DFT results

At the SevenNet-l3i5 (machine-learned potential) level, B3P2As (space group Cmc21) shows a formation energy of -0.27 eV/atom.

According to r2SCAN0, TiSnO4 (space group Pnc2) has a calculated band gap Eg of 5.50 eV.

At the DFT-PBEsol level, ZrMoN2 (space group P-3m1) (uniaxial [0001] strain of -1%) shows an average transverse strain of 0.293 %.

According to rSCAN, HgMgS2 (space group P3m1) has a formation energy of -0.96 eV/atom.